First-principles data

Task: estimate the r2SCAN result for Ag$_3$CuTi$_2$ (space group P-6m2) (+1.5% biaxial strain in the (11-20) plane, other dimensions held).
Answer: average distance from each atom to its closest neighbor 2.622 Å, shortest Cu–neighbor distance in the first coordination shell 2.647 Å and maximum first-shell bond length around copper 2.982 Å